Formula & Case & Functional & Distance from the In solute to the nearest Cu atom [Å] & Q$_{Bader}$(In solute) [e] & Site volume of the In solute from Voronoi tessellation [Å^3] \\
\hline
indium impurity at the asymmetric Σ9 CSL boundary on (111)/(-1-15), tilted about [1-10], in fcc Cu & most favorable segregation site, 1 solute per 1.00 nm² & r2SCAN & 2.59 & 0.41 & 13.9 \\